Simulation summary

Compound, Symmetry, Theory, Remark, Alloy formation enthalpy from the C2/m parent compounds OsHBr₆ and OsHCl₆ [meV per atom]
Br2 Cl4 H1 Os1, "C2/m, no. 12", LDA, doubtful, 21.94